Simulation summary

Task: estimate the PBEsol result for FeNiAgPb [P4mm].
Answer: volume 15.7 Å³/atom

Q: What does LDA give for MnFe2Ni3 [P4/mmm] (-0.8% biaxial strain in the (001) plane)?
A: The volume is 10.1 Å³/atom.

Task: estimate the PBEsol result for MgZnSe2 [R-3m].
Answer: volume 19.7 Å³/atom

Task: estimate the r2SCAN result for orthorhombic Cu₄NiPdSn₂ [No. 25] (-2% biaxial strain in the (001) plane).
Answer: volume 13.9 Å³/atom